r2SCAN on r2SCAN+rVV10 geometries predicts that a surface Hf atom (bonded to 6 O, and to O of the adsorbate; 1.0 Å below the adsorbate-free surface's top heavy atom) beside the adsorbed product of the step O-Hf(NMe2)3* + H2O → O-Hf(NMe2)2(OH)* + HNMe2 (earlier: Hf(NMe2)4 binds at O-H and loses NMe2 as HNMe2) on monoclinic HfO2(001) hydroxylated to 7.6 bridged OH groups/nm² (adsorbed at a surface density of 0.95 × 10¹⁴ per cm²) (remark: the product may have lower forms) has a Bader effective charge of hafnium in the ground state of 2.66 e and a QTAIM charge of Hf in the presence of the core hole, including the hole's charge of 2.81 e.